Formula, System, Method, Remark, Transition level above valence band of amorphous InGaZn4O7 (+3/+2) [eV]
Si on Zn's site with added H near the interface of amorphous Al2O3 on amorphous InGaZn4O7, 2.6 Å into the amorphous InGaZn4O7 from interface 1, HISS, one site in one model; a metastable level in HSE06; the glass itself may hold the carrier; includes a wider rearrangement of the stack; the same calculation in HSE06 missed its lab check, 3.22